First-principles data

aluminum monoselenide (P6$_3$mc) by DFT-r2SCAN -> calculated smallest direct gap 2.720 eV
Hf$_2$InN (P6$_3$/mmc) by DFT-r2SCAN -> a 3.232 Å, length of lattice vector c 14.80 Å; vs expt.: c = 14.74 Å (Cr2AlC type)
BeSe (P4/nmm), Sb substituting for Se, 1 in 16 by r²SCAN-L -> net magnetic moment of the simulation cell (spin only) 0.999 μB, maximum local spin moment 0.208 μB
(100)-oriented In$_5$Ir surface (I4/mcm), 10.6 Å thick layer by DFT-PBEsol -> calculated band-gap energy 0.00 eV
(001)-oriented Au$_3$InSb$_2$ surface (I4/mmm), 8.6 Å thick layer by DFT (LDA) -> near-Fermi-level density of states (DOS, window half-width ≈ 0.2 eV) 0.398 states/eV per atom
Al$_3$NiPtRu (P4mm) by DFT-HSE06 (remark: doubtful: it includes the strain energy of another functional's geometry) -> ΔE$_f$ -0.96 eV per atom
(100)-oriented Pd$_8$SbSe$_2$ surface (C2/m), 13.9 Å thick layer by r²SCAN+SOC (remark: doubtful: it includes the strain energy of another functional's geometry) -> surface energy 0.59 J/m^2
IrMg$_2$Zn$_2$ (C2/c), $\mathrm{In_{Zn}}$, 1 of 12 replaced by DFT-r2SCAN -> near-Fermi-level density of states (DOS, window half-width ≈ 0.4 eV) 0.331 states/eV per atom
Hf$_2$Se$_8$TiZr (P1) by r²SCAN+D3(BJ) -> a 3.715 Å, unit cell dimension b 6.429 Å, length of lattice vector c 12.84 Å
NbTiV (P4/nmm) by DFT-r2SCAN -> near-Fermi-level density of states (DOS, window half-width ≈ 0.4 eV) 1.349 states/eV per atom
Ag$_2$MgS$_4$Si (I$\bar{4}$2m), $\mathrm{V_{Mg}}$[0], supercell of 32 atoms by DFT-PBEsol (remark: doubtful: the moment doesn't fit the electron count, so bands are partly filled on this k-mesh) -> net magnetic moment of the simulation cell (spin only) 0.760 μB, maximum local spin moment 0.045 μB
MnFe2Ni3 (P4/mmm), (101) surface, 9.5 Å film by DFT-PBEsol -> work function 4.42 eV